Ba2ScZrO6 in Fm-3m, no. 225, substitutional C on the O site (C(O)), 1 of 18 replaced
functional: HSE06
density of states within about 0.4 eV of the Fermi energy: 0.063 states/eV per atom

Y2HfIr3 in P4/mmm, no. 123, substitutional Pt on the Ir site (Pt(Ir)) (12-fold site), 1 of 27 replaced
functional: r²SCAN+rVV10
remark: doubtful
density of states within about 0.4 eV of the Fermi energy: 0.398 states/eV per atom

Ti4TaV3C4 in R3m, Mg substituting for Ti (site 2 of 2), 1 in 8
functional: PBEsol
density of states within about 0.4 eV of the Fermi energy: 0.738 states/eV per atom

HfZr4Zn3 in P4/mmm, no. 123, substitutional Ti on the Zr site (Ti(Zr)) (next to 4 Hf, 4 Zn and 4 Zr), 1 of 16 replaced
functional: HSE06
density of states within about 0.4 eV of the Fermi energy: 0.581 states/eV per atom

BaAg6P2 in P4/mmm, no. 123, neutral P vacancy defect (v(P)), 36-atom simulation cell
functional: r²SCAN
density of states within about 0.4 eV of the Fermi energy: 0.230 states/eV per atom

Pd3Te4 in C2/m, no. 12
functional: HSE06
density of states within about 0.4 eV of the Fermi energy: 0.422 states/eV per atom

CaZnSi in P6_3/mmc, no. 194, neutral Si vacancy defect (v(Si)), 54-atom simulation cell
functional: r²SCAN
density of states within about 0.4 eV of the Fermi energy: 0.303 states/eV per atom

Ti8Co3Ag in P4/mmm, no. 123, substitutional Cu on the Ag site (Cu(Ag)), 1 of 4 replaced
functional: PBEsol
density of states within about 0.4 eV of the Fermi energy: 0.886 states/eV per atom
spin polarization around the Fermi energy: 0.36 %
largest local magnetic moment (spin contribution): 0.370 μB

Rh5PtAl6 in Cmmm, neutral Al vacancy (next to 6 Al, 1 Pt and 7 Rh), 36-atom cell
functional: r²SCAN
density of states within about 0.4 eV of the Fermi energy: 0.267 states/eV per atom

TiNi4Au in F-43m, neutral Ti vacancy, 24-atom cell
functional: PBEsol
density of states within about 0.4 eV of the Fermi energy: 1.096 states/eV per atom

ZrNbFe2P2 in Pmn2_1, no. 31
functional: r²SCAN
density of states within about 0.4 eV of the Fermi energy: 0.584 states/eV per atom
shear modulus (VRH average): 139.7 GPa
Young's modulus E in the Hill approximation: 350.0 GPa
alloy formation enthalpy from the Pnma parent compounds ZrFeP and NbFeP: 6.622 meV/atom
polycrystalline Poisson's ratio ν (Hill average): 0.252
longitudinal acoustic velocity (polycrystalline average): 7.490 km/s

Ba4SnPbBi5 in Pm, no. 6
functional: SG4
density of states within about 0.4 eV of the Fermi energy: 0.506 states/eV per atom

La2Au4Al3Si in P-4m2, no. 115
functional: r²SCAN
density of states within about 0.4 eV of the Fermi energy: 0.467 states/eV per atom

AgCu4F8 in C2/m, no. 12, neutral F vacancy defect (v(F)) (site 2 of 3), 26-atom simulation cell
functional: PBEsol
density of states within about 0.4 eV of the Fermi energy: 0.374 states/eV per atom
spin polarization around the Fermi energy: -90.64 %
net spin magnetic moment per cell: 5 μB
largest local magnetic moment (spin contribution): 0.553 μB

MgY2Ag5 in I4/mmm, Zr substituting for Y, 1 in 8
functional: r²SCAN
density of states within about 0.4 eV of the Fermi energy: 0.553 states/eV per atom

Zr2Co3Al in P6_3/mmc, no. 194, substitutional Pt on the Co site (Pt(Co)), Pt doping level: 5.56%
functional: TM
remark: doubtful: the average over energy may be far from the value at the Fermi level itself, and can even change the other way
density of states within about 0.4 eV of the Fermi energy: 0.924 states/eV per atom